{"compound": "a free-standing (001) film of 6 cation layers cut from θ (C2/m) Al2O3", "system": "indexed on a 11.8 × 2.9 × 5.6 Å cell, in-plane lattice relaxed, with areas as cut, bare", "method": "r2SCAN+rVV10", "remark": "not checked against measurements", "lower principal in-plane strain from the bulk's lattice (positive if tensile) [%]": -1.94, "higher principal in-plane strain from the bulk's lattice (positive if tensile) [%]": 0.84, "energy gained by relaxing the in-plane lattice [meV per cation]": 6.7}